Calculated properties

- orthorhombic Ag2CaGaZn (space group Imm2, #44): DFT (r2SCAN) bare conduction-electron plasma energy Ep 6.19 eV, smallest eigenvalue of the unscreened plasma frequency tensor 5.69 eV, lowest volume plasmon energy Ep 9.91 eV, localized surface plasmon resonance quality factor −ε1/ε2 at 633 nm 1.1, solar absorptance αs (opaque) 25 %, VLT (10 nm film) 31 %
- Zr2RhZn2In6 (space group P4/mmm): DFT (r2SCAN) bare conduction-electron plasma energy Ep 4.47 eV, smallest eigenvalue of the unscreened plasma frequency tensor 3.75 eV, lowest volume plasmon energy Ep 13.02 eV, solar absorptance αs (opaque) 44 %, VLT (10 nm film) 19 %, spectral width of the hyperbolic regime 0.00 eV